Calculated properties

Calculations on a Ga atom (bonded to 4 O at 1.83 to 1.86 Å) in amorphous Ga-Zn-O with Ga:Zn = 2:1 (pristine structure from quench run 5) with r²SCAN (remark: such values missed their lab check; a learned potential made the glass) yield a ⁷¹Ga C_Q of -7.6 MHz and an electric field gradient asymmetry parameter of 0.50. Calculations on Cl on O's site next to Hf on Al's site in alpha-Al2O3 (R-3c) (charge +1, spin 1/2, about C1 symmetry, nucleus: Al with 6 O at 1.84 to 2.00 Å, 3.48 Å from the atom with the most spin) with PBEsol on HSE06 geometries (remark: the isotropic part lacks core polarization) yield a ²⁷Al isotropic hyperfine coupling constant of 28.5 MHz and a b(²⁷Al) = (A∥ − A_iso)/2 of 1.61 MHz. With B2GP-PLYP-D3(BJ)//ωB97X-D3(BJ), we obtain for gaseous NiH2 (name: nickel dihydride) (remark: not checked against measurements; a ground state's spin is unsure; this method's vertical and adiabatic electronic energies are in an impossible order, so at least one is poor) an adiabatic EA of 2.33 eV. With TASK on r²SCAN geometries, we obtain for BP (space group F-43m) doped with 6.7×10²⁰ cm⁻³ Ge occupying 1.56% of the P sublattice (neutral dopants in a periodic supercell, undoped r2SCAN lattice parameters, without SOC) (remark: not checked against measurements) a v_doped/v_undoped (band velocity at the Fermi surface, supercell folding corrected) of 0.95, a Fermi-surface spectral weight of the unfolded band of 87 %, a Ge band character at EF of 5.0 % and a projected weight of the undoped band on the atom to be replaced, at the Fermi surface of 0.9 %. With rev-vdW-DF2, we obtain for CH3CH(CH3)O(ads) → CH3CHCH3(ads) + O(ads) on C54-TiSi2(131) (Si/Ti termination, a < b < c) (remark: this method missed its lab check) an activation energy (Ea) relative to the adsorbed reactant state of 1.04 eV. Calculations on the gas-phase reaction SiHF(CH3)2 + HF → SiHF2CH3 + CH4 with ωB97M-V//ωB97X-D3(BJ) yield an Eckart tunneling correction factor for the highest transition state at 100 °C of 1.8, an Eckart tunneling correction factor for the highest transition state at 200 °C of 1.4, an Eckart tunneling correction factor for the highest transition state at 300 °C of 1.3 and an Eckart tunneling correction factor for the highest transition state at 400 °C of 1.2. Calculations on Cr/W(110), single adatom at a close-packed step with PBEsol (remark: the same calculation in r2SCAN+rVV10 missed its lab check on metal adatoms; functionals disagree on its spin) yield an adsorption energy of the adatom attached to the step from the lower terrace, free-atom reference (negative = bound) of -4.261 eV. Calculations on osmium impurity atoms dissolved in ruthenium monoaluminide (Pm-3m) (element-rich limits at μi = μi(pure element) or where a vacancy formation energy reaches zero, other compounds neglected) with PBEsol on r²SCAN geometries (remark: the same calculation in r2SCAN missed its lab check; this route is in doubt) yield a Q (V_Al mechanism, equilibrium, Ru-rich, from the most stable site) of 6.64 eV and an Al-rich equilibrium activation enthalpy of diffusion via V_Al, with its most stable site as the zero of energy of 10.41 eV. With r²SCAN, we obtain for O interstitial in an amorphous In-Ga mixed oxide (In:Ga = 1:1 by moles of metal) (charge -2, as an oxide ion, with O bonded to Ga at 1.85 Å, Ga at 1.93 Å, In at 2.20 Å, In at 2.64 Å) (remark: a learned potential made the glass) a harmonic frequency of the defect's highest localized mode with the host clamped of 652 1/cm and an AIM charge q(O) of that atom of -1.34 e. Calculations on the reaction Si-H + CH3OH → Si-OCH3 + H2 of one molecule with one Si-H bond in hydrogenated amorphous silicon carbide (SiC:H) with 42% H (modelled as Si40C44H60) (at one 1.49 Å bond picked for a low transition state, with the attacked Si bonded to 1 H and 3 C, and the leaving H to 1 Si) with r²SCAN on r²SCAN+rVV10 geometries (remark: not checked against measurements; the glass is a bond-switching model) yield a ΔE(free molecule + empty glass → pre-reaction complex) of -0.05 eV. With r²SCAN, we obtain for Au migration by the vacancy mechanism in MoC (P-6m2) (on C's site, paired with a vacancy of C) (remark: not checked against measurements; an upper bound; activation energies built on it missed their lab check) a migration barrier within the (001) plane of 3.26 eV, an upper bound on the barrier to 3D long-range migration, Em of 4.30 eV and a maximum saddle-point energy of the dopant-moving jumps, with the lowest dopant–vacancy pair as zero of 1.90 eV. Calculations on an O atom (bonded to 2 In and 1 Zn; 3.41 Å from the defect) at interstitial H (charge -1; as H on metal; nearest metals In at 1.8 Å, In at 2.6 Å, In at 2.9 Å, In at 3.0 Å and In at 3.1 Å) in amorphous In-Ga-Zn-O (In:Ga:Zn = 10:1:1) with LAK on r²SCAN geometries (remark: such values missed their lab check; a learned potential made the glass; the structure isn't a minimum in HSE06; usually not the lowest form at this charge) yield a ¹⁷O QCC (C_Q) of -2.93 MHz. Calculations on the band of the bend of OH bonded to Ga (mixed with the Mo-O stretch of OH bonded to Mo; one mode per cell) at the reacting site after the step O-MoO2Cl* + H2O → O-MoO2(OH)* + HCl (earlier: MoO2Cl2 binds at O-H and loses Cl as HCl) on amorphous InGaZnO4 with a surface OH density of 6.9 nm⁻² (supercell cross-section 1.2 nm²) with r²SCAN+rVV10 (remark: one small patch, and a learned potential made the glass; the product may have lower forms) yield a portion of the band attributable to the stated motion of 39 %. Calculations on the gas-phase abstraction Ir(acac)3 + H → Ir(CH3C(O)CHC(CH2)O)(acac)2 + H2 (acac: acetylacetonate) with ωB97X-D3(BJ) yield a 298 K reaction entropy at 1 bar of 26.8 J/(mol K) and a zero-point energy correction to the reaction enthalpy of -8.5 kJ/mol. With HSE06-D3(BJ)//r²SCAN+rVV10, we obtain for the reaction O-H* + O-Al(OiPr)2* → (O)2Al(OiPr)* + iPrOH (later ligand exchange; following O-H* + Al(OiPr)3 → O-Al(OiPr)2* + iPrOH; the grafted Al is bonded to one O and one OH of the surface) on amorphous SiO2 with 4.1 OH per nm² (1.45 nm² cell) (remark: one patch of a glass that a learned potential made) a calculated initial band gap Eg of the thin slab with its surface states of 5.81 eV, a slab HOMO energy vs. vacuum before reaction of -7.28 eV, a lowest unoccupied eigenvalue of the slab prior to the step (E_vac = 0) of -1.47 eV, a calculated band gap of the thin slab at the transition state (surface states included) of 5.96 eV, a calculated post-reaction bandgap of the thin slab with surface states included and any volatile product desorbed of 6.35 eV and an energy of the slab's highest occupied state with respect to vacuum after reaction and desorption of any gaseous byproduct of -7.91 eV. Calculations on the reaction Ga(C2H5)3(g) → Ga(C2H5)2* + C2H5* (dissociative adsorption) at two atoms of one trimer (bare As and bare As) on bare InAs(111)B surface in its (2×2) phase (periodic surface cell, 1.92 nm²) with HSE06-D3(BJ)//r²SCAN+rVV10 (remark: not checked against measurements) yield an E_ads of the unreacted molecule (negative = bound) of -1.13 eV and a reaction energy at the most stable site found, from separated reactants to product of -1.70 eV.